Simulation summary

1. Ag$_2$CuGeS$_4$ [Pmn2$_1$]: r2SCAN free-carrier plasma frequency 1.88 eV, v$_F$,rms 2.08 ×10⁵ m/s, ρλ 30.2 ×10⁻¹⁶ Ω m², minimum plasma energy ħω_p 1.67 eV, ħω_p (max) 2.12 eV, product of bulk resistivity and mean free path (ρ$_{0λ}$) along the optimal axis 23.7 ×10⁻¹⁶ Ω m²
2. Ba$_3$Sr$_2$CaO$_6$ [C2/m]: r2SCAN Ca quadrupolar coupling constant C$_Q$ (absolute value) 0.809 MHz, highest Ca NQR frequency 0.173 MHz
3. GdSi [Pnma]: r2SCAN Si–Si nearest-neighbor distance 2.48 Å, Gd–Si nearest-neighbor distance 2.99 Å
4. Sc$_2$NiZnC [P4/mmm]: r2SCAN carbon electric field gradient (V$_{zz}$) -0.57 ×10²¹ V/m², EFG asymmetry (C) 0.00
5. In$_3$SnI$_5$ [C2/c]: r²SCAN+rVV10 energy above hull (E$_{hull}$) 8 meV atom⁻¹, cohesion energy 2.59 eV per atom, ρ 5.42 g/cm3, formation energy per atom including spin-orbit coupling -0.496 eV per atom
6. La$_2$W$_2$Si$_2$C [C2/m]: r2SCAN ε$_1$ at 633 nm 6.1, imaginary part of the dielectric constant at a wavelength of 633 nm 17
7. Sc$_4$MgRh$_2$ [R$\bar{3}$m]: r2SCAN unscreened free-carrier plasma energy ħω_p 3.23 eV, minimum unscreened plasma energy over polarizations 2.86 eV, lowest plasmon energy 12.40 eV, fraction of incident sunlight absorbed by an opaque specimen 50 %, T$_{vis}$ of a 10 nm film 38 %, hyperbolic bandwidth 0.00 eV
8. ordered Ga$_{0.875}$Al$_{0.125}$ [Fm$\bar{3}$m]: r2SCAN absorption cross section per particle volume (C$_{abs}$/V) for a small sphere immersed in water, 400 to 700 nm 1.5 μm²/μm³, absorption cross section per particle volume (C$_{abs}$/V) for a small sphere immersed in water, 700 to 1350 nm 0.44 μm²/μm³